1. otherwise Cl-terminated Si(001)-(2×1), reaction I* + H* → HI(g) (recombinative desorption) at the two atoms of one dimer (Si-I and Si-H), A_cell = 2.36 nm²: r2SCAN+rVV10 zero-point energy correction to ΔE, products separated -0.10 eV
2. amorphous Ga2O3, reaction Ga-O + HCl → Ga-Cl + H-O of one molecule with one Ga-O bond, at one 2.01 Å bond picked as typical, with the attacked Ga bonded to 6 O, and the leaving O to 3 Ga at angles of 107° and 131° to the bond: r2SCAN+rVV10 (remark: a learned potential made the glass; other bonds change too; the molecule falls apart with no barrier) zero-point contribution to the energy of reaction (referenced to the isolated molecule and pristine glass) 0.18 eV
3. β-Si3N4(0001) surface with 6.0 OH groups and 6.0 NH groups per nm², etch step (*N)2Si(OH)2 + H2O(g) + H2O(g) → (*N)Si(OH)3 + *NH + H2O(g) (H2O breaking the Si-N back bond, with a second H2O as the proton's relay; once the site has reacted with 1 H2O; the site also has a dative bond to *NH2), A_cell = 1.50 nm²: r2SCAN+rVV10 (remark: includes the relief of any strain from the step before; the surface is metastable, as it has a lower form) change in zero-point energy from isolated reactants to isolated products 0.12 eV
4. H-passivated InN(0001), except at the reaction site, reaction SiH3* + H* → SiH4(g) (recombinative desorption) at two neighbouring top atoms (In-SiH3 and In-H), H on 3 of every 4 surface atoms, 1.30 nm² slab cell: r2SCAN+rVV10 zero-point correction to ΔE_rxn, to the separated products 0.00 eV
5. slab of GaN(10-10) with one NH2 adsorbed at each top-layer Ga site and one H at each top-layer N site, etch step *Ga + *NH2 + HI(g) → *Ga-I + NH3(g) (HI turning NH2 into NH3), A_cell = 0.99 nm²: r2SCAN+rVV10 change in zero-point energy from isolated reactants to isolated products 0.09 eV
6. amorphous Ta3N5, reaction Ta-N + H2 → Ta-H + H-N of one molecule with one Ta-N bond, at one 2.01 Å bond picked as typical, with the attacked Ta bonded to 6 N, and the leaving N to 4 Ta at angles of 87°, 94° and 152° to the bond: r2SCAN+rVV10 (remark: a learned potential made the glass; other bonds change too; the attacked bond doesn't fully break) zero-point contribution to the energy of reaction (referenced to the isolated molecule and pristine glass) 0.25 eV
7. H-covered Ge(001)-2×1, reaction Cl(g) + H* → HCl(g) (abstraction by a radical) at a surface Sn atom next to Ge, 2.56 nm² cell: r2SCAN+rVV10 zero-point correction to ΔE_rxn, from the separated reactants to the separated products 0.01 eV
8. bare Ge(100) showing the p(2×2) buckled-dimer structure, reaction InMe3 → InMe2* + Me* (dissociative adsorption), in-plane supercell area 1.28 nm²: r2SCAN+rVV10 ΔZPE of reaction (separated reactants → product) 0.08 eV